Task: estimate the PET-OMAD-S+D3(BJ) (machine-learned potential) result for monoclinic Se2S (C2, No. 5) (biaxially strained by -1% in the (001) plane) (remark: doubtful: it relaxed to a cell whose proportions differ from the given one's by over 8%).
Answer: atomic volume 21 Å3/atom

As measured, Zn (P63/mmc) has a melting point of 420 °C (approximate).
Q: What does GGA-PBEsol give for hcp Zn (P63/mmc)?
A: The electronic DOS in a window of about ±0.2 eV centered on the Fermi energy is 0.182 states/eV per atom, the avg. Fermi velocity vF is 14.54 10⁵ m/s and the temperature of fusion (T_fus) is 673.1 K.